DFT results

- orthorhombic CrCm2SbO7 in Imma, No. 74: r2SCAN+U total magnetic moment 3 μB per formula unit, magnetization 0.25 T